Simulation summary

gaseous TiC6Cl2H14O2, the monomer of Ti2(OiPr)4Cl4, from the crystal with space group P21/c, 2 formula units per primitive cell by rev-vdW-DF2 → total dipole moment 5.25 D
gaseous Mo(CH2SiH2CH2SiH2F)F5 by ωB97X-D3(BJ) → permanent dipole moment 3.07 D
nickel–copper neutral-atom pair in isolation, μ < 0 if Cu is δ−, lowest-energy electronic solution found by scalar-relativistic r2SCAN → dipole moment at a separation of 0.25 Å -0.14 D, dipole moment at a separation of 0.3 Å -0.29 D, dipole moment at a separation of 0.35 Å -0.58 D, dipole moment at a separation of 0.4 Å -0.25 D, dipole moment at a separation of 0.45 Å -0.32 D, dipole moment at a separation of 0.5 Å -0.34 D
silicon–nickel neutral-atom pair in isolation, μ < 0 if Ni is δ−, lowest-energy electronic solution found by scalar-relativistic r2SCAN → dipole moment at a separation of 1.1 Å -0.55 D, dipole moment at a separation of 1.2 Å -0.22 D, dipole moment at a separation of 1.3 Å 0.14 D, dipole moment at a separation of 1.4 Å -0.11 D, dipole moment at a separation of 1.5 Å 0.19 D, dipole moment at a separation of 1.6 Å 0.43 D